{"compound": "Li2Pb2Se3", "space_group": "C2/m, no. 12", "method": "HSE06 hybrid DFT", "frequency of the highest optical mode at Γ in the computed cell [cm-1]": 359.1}